Calculated properties

crystal  case  functional  remark  Si 2p BE (vs. E_F, calibrated to one measured line) [eV]
orthorhombic Hf0.5Zr0.5O2 between TiN(111) electrodes  added Si atom (bonded to 1 O at 1.76 Å, 2 Ti at 2.57 to 2.59 Å and 1 Zr at 2.81 Å; 2.1 Å into the orthorhombic Hf0.5Zr0.5O2 from the electrode's outer plane that the polarization points towards) at Si on Zr's site (2.1 Å into the orthorhombic Hf0.5Zr0.5O2 from the electrode's outer plane that the polarization points towards) in a stack  LAK ΔSCF on r2SCAN geometries  atoms' shifts narrowly missed their lab check; one small model of the interface; includes a wider rearrangement of the stack; atoms move off their sites; the stack's own moments are left out; the oxide's binding energies are probably too high  99.69